Simulation summary

crystal  case  functional  shortest adsorbate–surface N–H distance (N of the adsorbate, H of the surface) [Å]  net molecular charge in the adsorbed state (Bader partitioning) [e]
Cu₂O(100) with bridging OH at an areal density of 5.6/nm², standing in for copper's native oxide  tetrakis(dimethylamido)molybdenum adsorbed, 1.43 nm² cell  r2SCAN+rVV10  1.75  0.02